DFT results

Calculations on the gas-phase protolysis MoCp2Cl2 + HI → MoCpCl2I + CpH with transition-state theory with Eckart tunneling on PBE0-D3(BJ)//ωB97X-D3(BJ) (remark: the same calculation in ωB97M-V missed its lab check on rates; needs a change of spin, so may be far slower) yield a log10 of the rate constant in cm³ molecule⁻¹ s⁻¹ (100 °C, triplet path, high-pressure limit) of -31.3, a log10 of the rate constant in cm³ molecule⁻¹ s⁻¹ (200 °C, triplet path, high-pressure limit) of -27.5, a log10 of the rate constant in cm³ molecule⁻¹ s⁻¹ (300 °C, triplet path, high-pressure limit) of -25.0 and a log10 of the rate constant in cm³ molecule⁻¹ s⁻¹ (400 °C, triplet path, high-pressure limit) of -23.2.
With transition-state theory on HSE06-D3(BJ)//r2SCAN+rVV10, we obtain for the reaction O-Mn(C5H5)* + NH3 → O-Mn(NH2)* + CpH (co-reactant's ligand exchange; following O-H* + MnCp2 → O-Mn(C5H5)* + CpH; the grafted Mn is bonded to one O and one OH of the surface) on α-cristobalite SiO2(101) with single silanols (one OH per surface Si) at 4.9 per nm² (1.63 nm² surface cell) (remark: r2SCAN+rVV10 missed its lab check on barriers; the products lie above the transition state; the reference surface isn't in its lowest form) a log10 of the rate of crossing the barrier in s⁻¹ (from the gas at 1 Torr, per free site, 200 °C) of -1.5, a log10 of the rate of crossing the barrier in s⁻¹ (from the gas at 1 Torr, per free site, 300 °C) of -0.9, a log10 of the rate of crossing the barrier in s⁻¹ (from the gas at 1 Torr, per free site, 400 °C) of -0.4, a log10 of the rate constant of crossing the barrier in s⁻¹ (from the adsorbed state, 100 °C) of -4.4, a log10 of the rate constant of crossing the barrier in s⁻¹ (from the adsorbed state, 200 °C) of -0.9 and a log10 of the rate constant of crossing the barrier in s⁻¹ (from the adsorbed state, 300 °C) of 1.4.